When Ti2PdNiSi4 (Pm) (-3.6% uniaxial strain along [010], other dimensions held) is calculated with r2SCAN, the density of states within about 0.2 eV of the Fermi energy is 0.355 states/eV per atom, the strain-induced change in total energy is 17.30 meV/atom and the uniaxial stress (tension positive) is -11.68 GPa.
We ran PBE0 on PdHgF6 (No. 148) and found that its theoretical band-gap energy is 4.24 eV.
When Fe2Pt5Zn (I4/mmm) is calculated with r2SCAN, the atomic volume is 14.4 Å³ per atom.
When YTaGe (No. 129) is calculated with BEEF-vdW, the heat of formation is -0.57 eV per atom.
When Cs3MnO4 (No. 121) is calculated with PBEsol+U, the magnetization M is 0.25 Bohr magnetons per atom.
When ordered Hf0.5Zr0.5Mo2O8 (No. 5) (P = 20 GPa) is calculated with B3PW91, the theoretical band-gap energy is 4.54 eV.
When Co2Ag (I4/mmm) is calculated with PET-OMat-S (machine-learned potential) (remark: without LO-TO splitting), the highest phonon wavenumber at q = 0 (without LO–TO splitting) is 241 cm^-1.
When Au9AgIn2 (No. 139) (I4/mmm-type order, 67% pairs of dissimilar atoms) is calculated with vdW-DF2 (remark: doubtful: it includes the strain energy of another functional's geometry), the ΔE relative to the P4/mmm configuration is -5.033 meV/atom.